DFT results

crystal; system; functional; remark; result
CH₃ on N(CH₃)₂-precovered Mo(110) (4.5 N(CH₃)₂/nm²); in-plane cell area 1.12 nm²; rev-vdW-DF2; "this method missed its lab check on clean surfaces; the layer rearranges into a higher form than its reference, and a lower one may exist"; "adsorption energy (negative if bound) -2.16 eV; change in adsorption energy from the clean surface (positive if weaker) 0.52 eV"
Ir(C₂H₄)₂(acac) adsorbed on the (111) facet of iridium precovered with 11.2 Al per square nanometre; 1.61 nm² cell, acac: acetylacetonate; r2SCAN+rVV10//rev-vdW-DF2; "the same calculation in rev-vdW-DF2 missed its lab check on clean surfaces; the surface itself rearranges; an adsorbed state may be short-lived; the search may have missed a lower arrangement of the layer"; adsorption energy (negative if bound) -4.17 eV